| compound | symmetry | theory | optical reflectivity R at 450 nm [%] | optical reflectivity R at 550 nm [%] | optical reflectivity R at 633 nm [%] | optical reflectivity R at 650 nm [%] |
|---|---|---|---|---|---|---|
| FeCoNiZn | F-43m | DFT-r2SCAN | 66 | 60 | 55 | 56 |
| Y$_2$SbTe | R3m, #160 | r2SCAN+rVV10 | 36 | 30 | 28 | 28 |
| SrRhO$_3$ | Cmcm, #63 | DFT-r2SCAN | 30 | 27 | 27 | 27 |
| KBaBiPoO$_6$ | P2$_1$/m, #11 | DFT-r2SCAN | 12 | 13 | 11 | 11 |
| Ta$_2$Ge | Pnma, #62 | DFT-r2SCAN | 49 | 53 | 55 | 55 |
| Ca$_4$Ag$_3$Au | P4/mmm, #123 | DFT-r2SCAN | 50 | 61 | 67 | 65 |
| ZrMn4Si2 | P42/mnm | DFT-r2SCAN | 50 | 51 | 52 | 53 |
| NiAuAs$_2$ | P$\bar{3}$m1, #164 | DFT-r2SCAN | 58 | 61 | 66 | 67 |
| Ba2Pd6SnP | R-3m | DFT-r2SCAN | 47 | 48 | 50 | 50 |
| MgPd$_5$Se | P4/mmm, #123 | DFT-r2SCAN | 53 | 58 | 66 | 67 |
| La5P4F | I4 | r2SCAN+rVV10 | 30 | 28 | 25 | 23 |
| Pd$_6$BP | R$\bar{3}$, #148 | DFT-r2SCAN | 46 | 48 | 53 | 54 |
| CuAg$_6$Au$_5$ | Immm, #71 | DFT-r2SCAN | 43 | 80 | 93 | 93 |
| Ba$_2$Pt$_4$SnSb$_3$ | P$\bar{4}$m2, #115 | DFT-r2SCAN | 38 | 50 | 55 | 55 |
| YPd$_3$As$_2$ | P$\bar{3}$m1, #164 | DFT-r2SCAN | 38 | 37 | 41 | 44 |
| Ti2Ta2VB6 | Cmmm | DFT-r2SCAN | 46 | 48 | 52 | 52 |